Calculated properties

A surface Rh atom (bonded to 9 Rh, and to O of the adsorbate; 0.1 Å above the adsorbate-free surface's top heavy atom; one of 3 alike) beside intact adsorbed O3 on bare Rh(111) (coverage 1.01 per nm²) was studied in PBEsol ΔSCF on r2SCAN+rVV10 geometries (remark: at best metastable, as a reacted form is lower), where its core-level Rh 3d5/2 binding energy (from the Fermi level, calibrated to one measured line) equals 307.26 eV and its core-level Rh 3d5/2 binding-energy shift (relative to the substrate's own line) equals 0.04 eV.